Computed values

With GGA-PBE, we obtain for Sn3Si5 in P3m1 a DOS near E_F (about ±0.4 eV) of 0.082 states/eV per atom. With GGA-PBEsol, we obtain for Zr4Al2CN in P-3m1 a DOS near E_F (about ±0.4 eV) of 0.376 states/eV per atom. With r²SCAN, we obtain for MoNiSi in F-43m a DOS near E_F (about ±0.4 eV) of 0.597 states/eV per atom, a spin polarization near E_F of 38.74 % and a maximum atom-resolved spin moment of 1.411 μB. With BLYP, we obtain for a neutral Ru vacancy defect (next to 4 Nb and 8 Ru) in ordered Ta0.5Nb0.5Ru3 in P4/mmm (32-atom simulation cell) a DOS near E_F (about ±0.4 eV) of 1.069 states/eV per atom. With GGA-PBEsol, we obtain for YTiCdSi2 in P3m1 a DOS near E_F (about ±0.4 eV) of 0.532 states/eV per atom and an YTi2Si2–YCd2Si2 mixing energy (P-3m1 endmembers as reference) of -41.15 meV per atom. Calculations on monoclinic BaBiO3 in C2/m with r2SCAN+D4 yield a DOS near E_F (about ±0.4 eV) of 0.034 states/eV per atom. Calculations on a neutral Si vacancy defect (site 4 of 5) in GeSi5C5Sn in Cm (36-atom simulation cell) with GGA-PBE yield a DOS near E_F (about ±0.4 eV) of 0.034 states/eV per atom. Calculations on a neutral Nb vacancy (8-fold site) in Nb5Si3 in P63/mcm (32-atom cell) with GGA-PBE yield a DOS near E_F (about ±0.4 eV) of 0.753 states/eV per atom. Calculations on VW2N3 in R32 with DFT-LDA yield a DOS near E_F (about ±0.4 eV) of 0.504 states/eV per atom. Calculations on MoVS4 in P-6m2 with DFT-LDA yield a DOS near E_F (about ±0.4 eV) of 0.382 states/eV per atom, a spin polarization near E_F of -4.60 % and a maximum atom-resolved spin moment of 0.465 μB. With GGA-PBE, we obtain for a neutral Sc-on-Au antisite defect in Sc2AuGaTe5 in P3m1 (36-atom simulation cell) a DOS near E_F (about ±0.4 eV) of 0.350 states/eV per atom. With r2SCAN+rVV10, we obtain for rhombohedral Sb in R-3m (remark: doubtful) a DOS near E_F (about ±0.4 eV) of 0.142 states/eV per atom. Calculations on NiAs-type NiTe (at a (0001) biaxial strain of +0.5%) with GGA-PBEsol yield a DOS near E_F (about ±0.4 eV) of 0.620 states/eV per atom. Calculations on Ca2InN in Cmcm with rev-vdW-DF2 yield a DOS near E_F (about ±0.4 eV) of 0.278 states/eV per atom. With r2SCAN+D3(BJ), we obtain for TaWSSe3 in P3m1 a DOS near E_F (about ±0.4 eV) of 0.332 states/eV per atom. With DFT-LDA, we obtain for a Pd dopant on an Ag site (site 2 of 2) in Ag3Cu3Sn2 in Pmm2 ((100) biaxial strain ε_∥ = -0.75% (ordered-cell indexing), 1 of 12 sublattice sites) a DOS near E_F (about ±0.4 eV) of 0.263 states/eV per atom.